RhAl [Pm-3m], vacancy-mediated Au diffusion, substitutional on the Rh site, paired with V_Rh
functional: PBEsol on r²SCAN geometries
remark: the same calculation in r2SCAN missed its lab check; an upper bound
extrinsic diffusion activation energy (fixed vacancy concentration): 3.20 eV